Computed values

a photodiode's simulation (drift-diffusion, with HSE06's gap and carriers and r²SCAN's spectrum) gives BaZn₂As₂ [No. 62] (wavelength: 940, thickness: 600, diameter: 5, bias: 1.2, gap: HSE06, bands: hse06) a photodiode bandwidth of 18.31 GHz, a quantum efficiency at 940 nm of 38 %, a bandwidth-efficiency product of 7.01 GHz and a saturation current density of 8949.1 A/cm².
a photodiode's simulation (drift-diffusion, with G0W0's gap and AMSET on r²SCAN's bands) predicts that CaO (wavelength: 157, thickness: 2000, diameter: 50, bias: 3, gap: G0W0, bands: semilocal) has a photodiode bandwidth of 5.17 GHz, a quantum efficiency at 157 nm of 100 %, a bandwidth-efficiency product of 5.17 GHz and a saturation current density of 569.3 A/cm².
a photodiode's simulation (drift-diffusion, with HSE06's gap and AMSET on r²SCAN's bands) predicts that HfTaN₃ [No. 148] (wavelength: 355, thickness: 2000, diameter: 80, bias: 5, gap: HSE06, bands: semilocal) has a photodiode bandwidth of 2.00 GHz, a quantum efficiency at 355 nm of 100 %, a bandwidth-efficiency product of 2.00 GHz and a saturation current density of 1221.9 A/cm².
a photodiode's simulation (drift-diffusion, with HSE06's gap and AMSET on r²SCAN's bands) predicts that CdGaAsS [Pca21] has a photodiode bandwidth of 58.01 GHz, a bandwidth-efficiency product of 54.81 GHz, a saturation current density of 9417.3 A/cm² and a quantum efficiency at 530 nm of 94 %.